Simulation summary

## the gas-phase ligand exchange Ni(CH2CHCH2)Cp + Al(CH3)3 → Ni(CH3)Cp + Al(CH2CHCH2)(CH3)2
ωB97X-D3(BJ) results
remark: spin-contaminated
entropy of the singlet transition state for step 1 of 2 relative to the separated reactants at 298 K and 1 bar: -181.9 J/(mol K)
ZPE contribution to ΔH‡ referenced to infinitely separated reactants (singlet channel, step 1 of 2): 2.1 kJ/mol

## gas-phase ligand exchange between Cu(acac)2 and AlH₃ to give CuH(acac) and AlH₂(acac), acac: acetylacetonate
ωB97X-D3(BJ) results
transition-state entropy at 298 K and 1 bar (relative to the separated reactants, doublet path, step 1 of 2): -155.6 J/(mol K)
zero-point contribution to the transition-state enthalpy (relative to the separated reactants, doublet path, step 1 of 2): 10.1 kJ/mol

## insertion SiHCl₃(g) + SiH₂(g) → SiH₃SiCl₃(g)
ωB97X-D3(BJ) results
entropy of the singlet transition state for step 2 of 2 relative to the separated reactants at 298 K and 1 bar: -143.1 J/(mol K)
ZPE contribution to ΔH‡ referenced to infinitely separated reactants (singlet channel, step 2 of 2): 8.9 kJ/mol

## the gas-phase reaction CoCp(CO)2 + Si(CH3)(OSiH3)3 → Co(CH3)(CO)2 + Si(OSiH3)3(cyclo[CHCHCHCHCH]), second reactant: a molecular model of a methyl; surface modeled: a low-k organosilicate
ωB97X-D3(BJ) results
entropy of the singlet transition state for step 2 of 2 relative to the separated reactants at 298 K and 1 bar: -215.8 J/(mol K)
ZPE contribution to ΔH‡ referenced to infinitely separated reactants (singlet channel, step 2 of 2): -0.5 kJ/mol

## exchange reaction RuCl₄(g) + BH₃(g) → RuHCl₃(g) + BH₂Cl(g)
ωB97X-D3(BJ) results
remark: a ground state's spin is unsure
entropy of the singlet transition state for step 2 of 2 relative to the separated reactants at 298 K and 1 bar: -150.0 J/(mol K)
ZPE contribution to ΔH‡ referenced to infinitely separated reactants (singlet channel, step 2 of 2): 13.3 kJ/mol

## gas-phase silyl group transfer between IrCl₃ and SiH₄ producing Ir(SiH₃)Cl₂ and HCl
ωB97X-D3(BJ) results
transition-state entropy at 298 K and 1 bar (relative to the separated reactants, triplet path, step 2 of 2): -135.0 J/(mol K)
zero-point contribution to the transition-state enthalpy (relative to the separated reactants, triplet path, step 2 of 2): -1.2 kJ/mol

## gas-phase silyl group transfer between MoF₅ and Si₂H₆ producing Mo(SiH₃)F₄ and SiH₃F
ωB97X-D3(BJ) results
transition-state entropy at 298 K and 1 bar (relative to the separated reactants, doublet path): -184.9 J/(mol K)
zero-point contribution to the transition-state enthalpy (relative to the separated reactants, doublet path): 12.2 kJ/mol

## exchange reaction TaI₅(g) + AlH₃(g) → TaHI₄(g) + AlH₂I(g)
ωB97X-D3(BJ) results
entropy of the singlet transition state for step 2 of 2 relative to the separated reactants at 298 K and 1 bar: -153.8 J/(mol K)
ZPE contribution to ΔH‡ referenced to infinitely separated reactants (singlet channel, step 2 of 2): 12.1 kJ/mol

## gas-phase silylation Rh(C2H4)2(acac) + Si2H6 → Rh(C2H4)2(SiH3) + SiH3OC(CH3)(CHC(CH3)(O)), acac: acetylacetonate
ωB97X-D3(BJ) results
entropy of the singlet transition state for step 2 of 2 relative to the separated reactants at 298 K and 1 bar: -171.4 J/(mol K)
ZPE contribution to ΔH‡ referenced to infinitely separated reactants (singlet channel, step 2 of 2): 6.4 kJ/mol

## gas-phase proton-transfer reaction TiI₄ + N₂H₄ → Ti(NH₂NH)I₃ + HI
ωB97X-D3(BJ) results
entropy of the singlet transition state for step 1 of 2 relative to the separated reactants at 298 K and 1 bar: -167.8 J/(mol K)
ZPE contribution to ΔH‡ referenced to infinitely separated reactants (singlet channel, step 1 of 2): 2.7 kJ/mol

## the gas-phase ligand exchange Rh(CH2CHCH2)(CO)2 + AlH3 → RhH(CO)2 + AlH2(CH2CHCH2)
ωB97X-D3(BJ) results
entropy of the singlet transition state for step 1 of 2 relative to the separated reactants at 298 K and 1 bar: -161.0 J/(mol K)
ZPE contribution to ΔH‡ referenced to infinitely separated reactants (singlet channel, step 1 of 2): 10.8 kJ/mol

## exchange reaction IrF₆(g) + BCl₃(g) → IrClF₅(g) + BCl₂F(g)
ωB97X-D3(BJ) results
transition-state entropy at 298 K and 1 bar (relative to the separated reactants, quartet path, step 2 of 2): -147.4 J/(mol K)
zero-point contribution to the transition-state enthalpy (relative to the separated reactants, quartet path, step 2 of 2): 1.6 kJ/mol

## gas-phase ligand exchange Pt(MeCp)(CH3)3 + Al(CH3)2Cl → Pt(MeCp)(CH3)2Cl + Al(CH3)3
ωB97X-D3(BJ) results
entropy of the singlet transition state for step 1 of 2 relative to the separated reactants at 298 K and 1 bar: -219.7 J/(mol K)
ZPE contribution to ΔH‡ referenced to infinitely separated reactants (singlet channel, step 1 of 2): 6.1 kJ/mol

## the gas-phase ligand exchange TiCl4 + Al(C2H5)3 → Ti(C2H5)Cl3 + Al(C2H5)2Cl
ωB97X-D3(BJ) results
entropy of the singlet transition state for step 1 of 2 relative to the separated reactants at 298 K and 1 bar: -179.1 J/(mol K)
ZPE contribution to ΔH‡ referenced to infinitely separated reactants (singlet channel, step 1 of 2): 5.7 kJ/mol

## gas-phase ligand exchange Ru(EtCp)(dmpd) + Al(CH3)3 → Ru(EtCp)(CH3) + Al(dmpd)(CH3)2, dmpd: 2,4-dimethylpentadienyl
ωB97X-D3(BJ) results
entropy of the singlet transition state for step 1 of 2 relative to the separated reactants at 298 K and 1 bar: -191.6 J/(mol K)
ZPE contribution to ΔH‡ referenced to infinitely separated reactants (singlet channel, step 1 of 2): 1.7 kJ/mol

## gas-phase silylation Rh(acac)(cod) + SiH4 → Rh(SiH3)(cod) + Hacac, Hacac: acetylacetone (enol), acac: acetylacetonate, cod: 1,5-cyclooctadiene
ωB97X-D3(BJ) results
entropy of the singlet transition state for step 2 of 2 relative to the separated reactants at 298 K and 1 bar: -123.8 J/(mol K)
ZPE contribution to ΔH‡ referenced to infinitely separated reactants (singlet channel, step 2 of 2): -1.8 kJ/mol

## the gas-phase reaction RuCp2 + Si(OH)3(Si(OH)3) → Ru(Si(OH)3)Cp + Si(OH)3(cyclo[CHCHCHCHCH]), second reactant: a molecular model of an oxygen vacancy, which is an Si-Si bond; surface modeled: silica
ωB97X-D3(BJ) results
entropy of the singlet transition state for step 2 of 2 relative to the separated reactants at 298 K and 1 bar: -210.4 J/(mol K)
ZPE contribution to ΔH‡ referenced to infinitely separated reactants (singlet channel, step 2 of 2): 7.7 kJ/mol

## exchange reaction AlH(CH₃)₂(g) + Zn(C₂H₅)₂(g) → AlH(C₂H₅)(CH₃)(g) + Zn(C₂H₅)(CH₃)(g)
ωB97X-D3(BJ) results
transition-state entropy at 298 K and 1 bar (relative to the separated reactants, singlet path): -189.0 J/(mol K)
zero-point contribution to the transition-state enthalpy (relative to the separated reactants, singlet path): 5.7 kJ/mol

## the gas-phase protolysis TaBr5 + N2H4 → Ta(NH2NH)Br4 + HBr
ωB97X-D3(BJ) results
entropy of the singlet transition state for step 1 of 2 relative to the separated reactants at 298 K and 1 bar: -192.2 J/(mol K)
ZPE contribution to ΔH‡ referenced to infinitely separated reactants (singlet channel, step 1 of 2): 7.0 kJ/mol

## the gas-phase silylation Ir(acac)(cod) + SiH4 → Ir(SiH3)(cod) + Hacac, Hacac: acetylacetone (enol), acac: acetylacetonate, cod: 1,5-cyclooctadiene
ωB97X-D3(BJ) results
entropy of the singlet transition state for step 1 of 2 relative to the separated reactants at 298 K and 1 bar: -147.3 J/(mol K)
ZPE contribution to ΔH‡ referenced to infinitely separated reactants (singlet channel, step 1 of 2): 6.8 kJ/mol

## gas-phase silylation Ir(Me-amd)(CO)2 + SiH4 → Ir(SiH3)(CO)2 + HMe-amd, HMe-amd: N,N'-dimethylacetamidine, Me-amd: N,N'-dimethylacetamidinate
ωB97X-D3(BJ) results
entropy of the singlet transition state for step 2 of 2 relative to the separated reactants at 298 K and 1 bar: -157.4 J/(mol K)
ZPE contribution to ΔH‡ referenced to infinitely separated reactants (singlet channel, step 2 of 2): 1.3 kJ/mol

## insertion RhCl₃(g) + SiH₂(g) → Rh(SiH₂Cl)Cl₂(g)
ωB97X-D3(BJ) results
remark: a ground state's spin is unsure
entropy of the singlet transition state for step 2 of 2 relative to the separated reactants at 298 K and 1 bar: -164.8 J/(mol K)
ZPE contribution to ΔH‡ referenced to infinitely separated reactants (singlet channel, step 2 of 2): 17.4 kJ/mol

## gas-phase ligand exchange Ti(N(CH3)2)3Cp + BH3 → TiH(N(CH3)2)2Cp + BH2N(CH3)2
ωB97X-D3(BJ) results
entropy of the singlet transition state for step 2 of 2 relative to the separated reactants at 298 K and 1 bar: -177.7 J/(mol K)
ZPE contribution to ΔH‡ referenced to infinitely separated reactants (singlet channel, step 2 of 2): 15.4 kJ/mol

## MoO₂F₂ + HCHO → Mo(HCOO)(OH)F₂ (addition, gas phase)
ωB97X-D3(BJ) results
entropy of the singlet transition state for step 1 of 2 relative to the separated reactants at 298 K and 1 bar: -166.8 J/(mol K)
ZPE contribution to ΔH‡ referenced to infinitely separated reactants (singlet channel, step 1 of 2): 9.5 kJ/mol

## exchange reaction SiF₄(g) + Al(CH₃)₂Cl(g) → SiClF₃(g) + Al(CH₃)₂F(g)
ωB97X-D3(BJ) results
entropy of the singlet transition state for step 1 of 2 relative to the separated reactants at 298 K and 1 bar: -173.2 J/(mol K)
ZPE contribution to ΔH‡ referenced to infinitely separated reactants (singlet channel, step 1 of 2): 3.9 kJ/mol

## gas-phase proton-transfer reaction Rh(CH₂CHCH₂)(CO)₂ + HI → RhI(CO)₂ + CH₃CHCH₂
ωB97X-D3(BJ) results
entropy of the singlet transition state for step 1 of 2 relative to the separated reactants at 298 K and 1 bar: -151.8 J/(mol K)
ZPE contribution to ΔH‡ referenced to infinitely separated reactants (singlet channel, step 1 of 2): 4.7 kJ/mol

## the gas-phase protolysis RhCl(CO)2 + N2H4 → Rh(NH2NH)(CO)2 + HCl
ωB97X-D3(BJ) results
entropy of the singlet transition state for step 1 of 2 relative to the separated reactants at 298 K and 1 bar: -192.9 J/(mol K)
ZPE contribution to ΔH‡ referenced to infinitely separated reactants (singlet channel, step 1 of 2): 7.6 kJ/mol

## gas-phase ligand exchange Ru(EtCp)(dmpd) + AlH3 → RuH(EtCp) + AlH2(dmpd), dmpd: 2,4-dimethylpentadienyl
ωB97X-D3(BJ) results
entropy of the singlet transition state for step 1 of 2 relative to the separated reactants at 298 K and 1 bar: -171.1 J/(mol K)
ZPE contribution to ΔH‡ referenced to infinitely separated reactants (singlet channel, step 1 of 2): 8.0 kJ/mol

## the gas-phase ligand exchange RuCl2(CO)3 + AlH3 → RuHCl(CO)3 + AlH2Cl
ωB97X-D3(BJ) results
entropy of the singlet transition state for step 2 of 2 relative to the separated reactants at 298 K and 1 bar: -168.6 J/(mol K)
ZPE contribution to ΔH‡ referenced to infinitely separated reactants (singlet channel, step 2 of 2): 13.7 kJ/mol

## gas-phase ligand exchange Mo(N(CH3)2)4 + BH3 → MoH(N(CH3)2)3 + BH2N(CH3)2
ωB97X-D3(BJ) results
transition-state entropy at 298 K and 1 bar (relative to the separated reactants, triplet path, step 2 of 2): -139.2 J/(mol K)
zero-point contribution to the transition-state enthalpy (relative to the separated reactants, triplet path, step 2 of 2): 16.4 kJ/mol

## gas-phase ligand exchange Ir(MeCp)(chd) + AlH3 → IrH(chd) + AlH2(MeCp), chd: 1,3-cyclohexadiene
ωB97X-D3(BJ) results
entropy of the singlet transition state for step 1 of 2 relative to the separated reactants at 298 K and 1 bar: -160.5 J/(mol K)
ZPE contribution to ΔH‡ referenced to infinitely separated reactants (singlet channel, step 1 of 2): 6.5 kJ/mol

## exchange reaction MoF₆(g) + AlH(CH₃)₂(g) → MoHF₅(g) + Al(CH₃)₂F(g)
ωB97X-D3(BJ) results
entropy of the singlet transition state for step 2 of 2 relative to the separated reactants at 298 K and 1 bar: -169.8 J/(mol K)
ZPE contribution to ΔH‡ referenced to infinitely separated reactants (singlet channel, step 2 of 2): 12.9 kJ/mol